rutile SnO2 in P42/mnm, Zn on Sn's site, charge 0, spin 1, about C2v symmetry
functional: r²SCAN on HSE06 geometries
remark: a lower, rearranged state exists
total spin-up minus spin-down population of the O atoms: 2.05 electrons
total spin-up minus spin-down population of the Sn atoms: -0.04 electrons
total spin-up minus spin-down population of the Zn atoms: -0.01 electrons

rutile TiO2 in P42/mnm, Ru on Ti's site, charge +1, spin 3/2, about D2h symmetry, nucleus: Ru with 6 O at 1.92 to 1.96 Å, part of the defect and with the most spin
functional: PBEsol on HSE06 geometries
Voronoi atomic spin population ρ: 1.786 electrons

antiparallel MgCl<sub>2</sub> bilayer undergoing an interlayer translation from the AbC AcB to the AbC BaC registry, atomic planes listed from the bottom, A/B/C for anions and a/b/c for cations
functional: r²SCAN+rVV10
fixed lattice constant (a = a<sub>monolayer</sub>): 3.613 angstrom

bare monoclinic-phase HfO<sub>2</sub> (-111) substrate, C atom (bonded to H, 2 C and Pt; one of 4 alike) of intact adsorbed Pt(MeCp)Me3, surface concentration Γ = 0.76 nm⁻²
functional: HSE06 ΔSCF on r²SCAN+rVV10 geometries
remark: not checked against measurements
core-level C 1s binding-energy shift (relative to C bonded to H, 2 C and Pt in gaseous Pt(MeCp)Me3, a mean over 4 such atoms): -0.01 eV

a-SrTiO<sub>3</sub>, reaction Sr-O + NH3 → Sr-NH2 + H-O of one molecule with one Sr-O bond, at a representative 2.5 Å Sr–O bond, with the attacked Sr coordinated by 8 O, and the leaving O by 1 Ti and 3 Sr at 94°, 106° and 114° to that bond
functional: PBE0-D3(BJ) on r²SCAN+rVV10 geometries
remark: barely checked against measurements; a learned potential made the glass; other bonds change too; probably about 0.2 eV too low, to judge by coupled cluster on molecules; the search is unsure in glasses with a metal
ΔE‡ (relative to the separated gas molecule and glass): 1.51 eV
reaction barrier measured from the molecule's most stable state beside the bond: 0.74 eV

inward diffusion of H at the Rh(100) surface, the most weakly bound atom of an adsorbed layer of 15.5 H atoms/nm² (9 per cell), with the others left on the surface, from its most stable site up to 2.15 Å deep to that 2.15 to 4.3 Å deep
functional: r²SCAN+rVV10 on rescaled rev-vdW-DF2 geometries
remark: not checked against measurements
overall energy barrier without zero-point correction: 0.37 eV

wurtzite ZnO in P6<sub>3</sub>mc, Ag incorporated on the Zn sublattice adjacent to a missing Zn atom, total magnetic moment 0 μB for q = -1 and 1 μB for q = -2
functional: DD-r²SCAN
remark: a lower electronic state was found; such values missed their lab check
reorganisation energy λ for q = -1, starting at the q = -2 equilibrium geometry: 0.64 eV
Huang–Rhys factor S for relaxation in charge state -1 from the geometry of charge state -2: 18
effective vibrational quantum ħΩ at charge -1 along the generalized coordinate Q between charge states -1 and -2: 28 meV
reorganisation energy λ for q = -2, starting at the q = -1 equilibrium geometry: 0.70 eV
Huang–Rhys factor S for relaxation in charge state -2 from the geometry of charge state -1: 21
effective vibrational quantum ħΩ at charge -2 along the generalized coordinate Q between charge states -1 and -2: 27 meV

CuAu-I ordered In<sub>0.5</sub>Ga<sub>0.5</sub>As, Cu incorporated on the Ga sublattice, total magnetic moment 1 μB for q = -1 and 0 μB for q = -2
functional: HSE06 + one-dimensional multiphonon theory
remark: from an extrapolated curve; other routes probably dominate; such values missed their lab check badly, and real capture can be far faster
direct nonradiative multiphonon hole capture cross section at room temperature, initial charge state -2: 4.7e-20 cm²
direct nonradiative multiphonon hole capture cross section at T = 150 K, initial charge state -2: 5.6e-22 cm²
direct nonradiative multiphonon hole capture cross section at T = 450 K, initial charge state -2: 6.6e-19 cm²
C<sub>p</sub> (300 K, direct multiphonon capture, defect charge q = -2 before capture): 8.3e-13 cm³/s
apparent activation energy E<sub>σ</sub> for hole capture at charge -2, from the cross-section near 300 K: 0.18 eV

bond-breaking step CH<sub>3</sub>CH<sub>2</sub>I* → CH<sub>2</sub>CH<sub>2</sub>I* + H* on chlorine-precovered iridium (111), 7.8 Cl nm⁻², A = 1.03 nm²
functional: optB88-vdW//rev-vdW-DF2
remark: not checked against measurements; the search may have missed a lower arrangement of the layer
reaction energy relative to isolated adsorbed species, without coadsorbate interactions: 1.03 eV

Si substituting for Mo at the coincidence interface of tetragonal MoSi2(110) with Ta-terminated WC-type TaN(0001), one antisite atom per 0.71 nm², matched at 4:9 surface cells, rotated by 0.1°, TaN strained by 2.8% and 2.5%
functional: DFT-PBEsol
remark: not checked against measurements; an idealized interface, with no sites tried inside the TaN
E<sub>seg</sub> at the most stable segregation site, relative to a substitutional site in bulk MoSi<sub>2</sub> (negative if bound): -3.47 eV

bixbyite In<sub>2</sub>O<sub>3</sub>, Hf incorporated on the In sublattice adjacent to the O self-interstitial, charge -1, C1 symmetry, local vibrational mode: the 2nd highest of 5
functional: PBEsol at r²SCAN's lattice
remark: its lab check passed, but had no case like this
harmonic vibrational frequency (80-site supercell, single k-point): 692 1/cm

β-Si3N4(0001) with 6.0 NH2 and 6.0 NH per nm², band of the Si-N stretch of NH2 bonded to Si (3 modes per cell) at the reacting site before the step N-H* + SiPh(OMe)3 → N-SiPh(OMe)2* + MeOH, 1.5 nm² cell
functional: rev-vdW-DF2
remark: not checked against measurements
infrared band strength per cell for out-of-plane polarisation: 62 km/mol

dried amorphous SiO2, with strained, exposed Si and 1.4 free OH per nm², N atom (in C9H17N2Zr; bonded to 2 C and Zr; N-C 1.44 to 1.45 Å, N-Zr 2.05 Å) of reacted ZrCp(NMe2)3 (split into C9H17N2Zr (on O) and C2H6N (on Si)), coverage 0.69 per nm²
functional: r²SCAN ΔSCF on r²SCAN+rVV10 geometries
remark: not checked against measurements; one small patch, and a learned potential made the glass; the surface is metastable, as it has a lower form; other products may be lower
ΔE<sub>B</sub> N 1s relative to ZrCp(NMe2)3 in the gas phase, N with 2 C and Zr neighbours, averaged over 3 atoms: 0.11 eV
initial-state part of the N 1s shift (relative to N bonded to 2 C and Zr in gaseous ZrCp(NMe2)3, a mean over 3 such atoms): 0.65 eV
final-state (screening) part of the N 1s shift (relative to N bonded to 2 C and Zr in gaseous ZrCp(NMe2)3, a mean over 3 such atoms): -0.54 eV

transition state 2 of the aqueous Si(NH<sub>2</sub>)<sub>3</sub>-NH<sub>2</sub> + HF reaction (Si-N cleavage, silicon nitride cluster model), 1 further explicit water, etchant at 1 mol/L, associative path; at this point: Si-N breaks
functional: ωB97M-V/SMD//B3LYP-D4
Si-N Wiberg bond order (bond to the leaving group): 0.13
IAO charge on the central Si atom: 1.82 e
leaving-nitrogen IAO charge: -0.84 e

inward O diffusion at the ε-TaN(10-11) surface with N termination, θ_O = 1.2 atoms/nm², lowest surface minimum → lowest subsurface minimum ≤ 2.15 Å deep
functional: BEEF-vdW + harmonic transition-state theory on rescaled rev-vdW-DF2 geometries and vibrations
remark: not checked against measurements
rate constant at 200 °C expressed as log₁₀(k/s⁻¹): -16.2
rate constant at 300 °C expressed as log₁₀(k/s⁻¹): -11.2
rate constant at 400 °C expressed as log₁₀(k/s⁻¹): -7.7

indium gallium oxide (amorphous, 1 In per 5 Ga), O atom (bonded to 2 In and 1 Ga; 2.55 Å from the defect) at an O vacancy holding one H (charge +1; as H on metal; the missing O was bonded to 1 In and 2 Ga; nearest metals Ga at 1.7 Å, In at 2.1 Å, Ga at 2.3 Å, Ga at 3.2 Å and Ga at 3.4 Å)
functional: DFT-r2SCAN
remark: not checked against measurements; a learned potential made the glass; without the cell's charged background, about 0.2 eV higher per unit of positive charge; with the core hole its sign may differ
initial-state contribution to the O 1s binding energy shift from the average over O atoms in the defect-free film: 0.17 eV
O 1s BE shift (initial state only, same atom, defective minus pristine): 0.20 eV